[HSEsol] As1 Cd1 Rb1 (space group P63/mmc, hexagonal): calculated Eg^dir = 0.42 eV, crystal density = 4.82 g/cm3, formation energy ΔEcp relative to the most competing phases = 31 meV/atom
[r2SCANh] Cd1 Se2 Sr1 (space group R-3m, rhombohedral): calculated Eg^dir = 2.55 eV, crystal density = 5.60 g/cm3, formation energy ΔEcp relative to the most competing phases = 98 meV/atom
[HSE06] Co1 Li2 Rh1 S4 (space group C2/c, monoclinic): calculated Eg^dir = 2.09 eV
[PBE] Cs1 Cu1 Ho2 Se4 (space group Cmcm, orthorhombic) (remark: 4f levels left out): calculated Eg^dir = 1.13 eV
[HSE06] Cs2 Te5 (space group Cmcm, orthorhombic): calculated Eg^dir = 1.01 eV
[r2SCAN+rVV10] dolerophanite (Cu2O(SO4)): calculated Eg^dir = 1.13 eV
[HSE06] Hg1 Mg2 Po4 Zn1 (space group I-4, tetragonal): calculated Eg^dir = 0.72 eV
[HSE06] Li1 Nb1 O3 (space group P42/mnm, tetragonal): calculated Eg^dir = 3.80 eV; vs observed: Li1 Nb1 O3 (R3c): smallest direct gap = 4.3 eV (single crystal, 298 K, direct transition)
[HSE06] Al1 Cr1 H2 O4 (space group P-3m1, trigonal): calculated Eg^dir = 5.34 eV
[HSE06] Ba1 Cu1 S3 Y1 (space group Cmcm, orthorhombic): calculated Eg^dir = 2.37 eV
[HSE06] Mg1 Rb2 Se4 Sn1 (space group I-42m, tetragonal): calculated Eg^dir = 2.95 eV
[HSE06] RbLaTa2O7 (space group P4/mmm): calculated Eg^dir = 4.07 eV, crystal density = 6.84 g/cm3, formation energy ΔEcp relative to the most competing phases = 15 meV/atom